- PtIr2Cr3Zr6 (space group #65): AM05 density of states within about 0.4 eV of the Fermi level 0.823 states/eV per atom, spin polarisation near the Fermi level -35.62 %, largest spin moment on one atom 1.216 μB